Simulation summary

[r2SCAN+rVV10] tricarbonyl(2,3-dimethylbutadiene)ruthenium adsorbed on bare β-Mo2N(001), non-dissociative adsorption, θ = 0.69 nm⁻² (remark: partly dissociated, with a bond stretched by over 18%; the surface is metastable, as it has a lower form): shortest bond from adsorbate Ru to surface Mo = 2.62 Å, shortest bond from adsorbate C to surface Mo = 2.12 Å, shortest bond from adsorbate O to surface Mo = 2.14 Å, shortest bond from adsorbate Ru to surface N = 2.36 Å, largest change in Ru-C bond length on adsorption = 1.697 Å, largest change in C-O bond length on adsorption = 0.194 Å